Computed values

Q: What does HISS give for Lu2Cu2SrPbS6 (space group Amm2) (ε = +1.5% along [100], all other strain components zero)?
A: The average electron effective mass is 0.61 m_0.

Task: estimate the rVV10 result for C28H30O2S2 (space group P-1) (at p = 3 GPa) (remark: doubtful: the cell isn't fully relaxed).
Answer: average electron effective mass 1.18 m_0

Q: What does PBEsol give for Ba2Bi2O7 (space group C2/m) (-2.4% biaxial strain in the (010) plane)?
A: The average electron effective mass is 0.56 m_0.

Task: estimate the LAK result for Tl2NbO3F (space group I4mm) (remark: doubtful).
Answer: average electron effective mass 0.51 m_0

Task: estimate the LDA result for C8H4As2 (space group P2_1/c) (remark: doubtful).
Answer: average electron effective mass 1.68 m_0

Q: What does r2SCAN+D3(BJ) give for C8H10BrNO (space group P-1)?
A: The average electron effective mass is 2.77 m_0.

Task: estimate the N12 result for Zn2Sn2As3P (space group C2) (remark: doubtful: the gap is so narrow that the bands may be inverted).
Answer: average electron effective mass 0.02 m_0

Task: estimate the PBEsol result for BaAu2HfSe4 (space group I222).
Answer: average electron effective mass 0.59 m_0

Task: estimate the M06-SX result for urea phase IV (CH4N2O) (at p = 0.5 GPa).
Answer: average electron effective mass 0.83 m_0

Q: What does PBEsol give for Cd3Pb3S2Se4 (space group P3m1) (remark: doubtful)?
A: The average electron effective mass is 0.32 m_0.

Q: What does optB88-vdW give for InSeCl (space group P3m1)?
A: The average electron effective mass is 0.22 m_0.

Q: What does r2SCAN give for In3AlGaP2As3 (space group Pm) (ε = -2.4% along [001], all other strain components zero)?
A: The average electron effective mass is 0.10 m_0.

Task: estimate the HSE06+D3 result for AsS3F (space group Pc) (lattice fixed to that of PS3F).
Answer: average electron effective mass 1.02 m_0

Task: estimate the TASK result for NaHCl2 (space group Pnnm) (+4.5% uniaxial strain along [010], other dimensions held) (remark: doubtful).
Answer: average electron effective mass 2.03 m_0

Task: estimate the LDA result for C6H4BCl3N2Se (space group C2/m).
Answer: average electron effective mass 2.92 m_0

Task: estimate the HSE06+D3(BJ) result for C3H5I5NNb (space group Pna2_1) (remark: doubtful).
Answer: average electron effective mass 3.51 m_0

Q: What does PBEsol+U give for ZnAl2S2TeSe (space group P1)?
A: The average electron effective mass is 0.29 m_0.

Q: What does PBEsol give for Bi2YS4Cl (space group C2/m) (at p = 1.5 GPa)?
A: The average electron effective mass is 0.23 m_0.

Task: estimate the PBEsol result for LaYbSe2S (space group Cmc2_1) (+1.5% [010] uniaxial strain).
Answer: average electron effective mass 0.55 m_0

Q: What does HSE06 give for AuRhS2 (space group P2/c)?
A: The average electron effective mass is 0.22 m_0.

Task: estimate the WC result for MgMn2Hg2Te5 (space group Cm).
Answer: average electron effective mass 0.05 m_0

Q: What does PBEsol+D3 give for C4H15B11Br6Sn (space group P-1)?
A: The average electron effective mass is 1.04 m_0.

Task: estimate the rMGGAC result for wurtzite ZnTe (space group P6_3mc) (+2% [11-20] uniaxial strain).
Answer: average electron effective mass 0.24 m_0
Experimentally, unstrained ZnTe (F-43m) has an electron mass of 0.124 m_e.

Task: estimate the r2SCAN result for palmierite-type Ba3Nb2O8 (space group R-3m).
Answer: average electron effective mass 0.45 m_0

Q: What does HSE06 give for KGaC2O6 (space group R-3)?
A: The average electron effective mass is 0.97 m_0.

Task: estimate the PBEsol result for delafossite AgInO2 (space group R-3m) (+3.6% shear strain between [11-20] and [0001]) (remark: doubtful: the gap is so narrow that the bands may be inverted).
Answer: average electron effective mass 0.30 m_0

Q: What does PBEsol give for K2AcBiTe4 (space group P2/m) (remark: doubtful)?
A: The average electron effective mass is 0.23 m_0.

Q: What does rVV10 give for C7H7ClO4 (space group P-1) (at 0.5 GPa) (remark: doubtful: two programs disagree under rVV10)?
A: The average electron effective mass is 6.48 m_0.

Task: estimate the WC result for PbB2Se4 (space group I422).
Answer: average electron effective mass 0.30 m_0

Q: What does r2SCAN give for NaCuMnSe2 (space group Cm) (+1.6% biaxial strain in the (001) plane)?
A: The average electron effective mass is 0.20 m_0.

Task: estimate the r2SCAN result for HfTi7O16 (space group P1) (-1% uniaxial strain along [001]).
Answer: average electron effective mass 1.42 m_0

Q: What does mBJ give for MoBiF6 (space group R-3)?
A: The average electron effective mass is 0.97 m_0.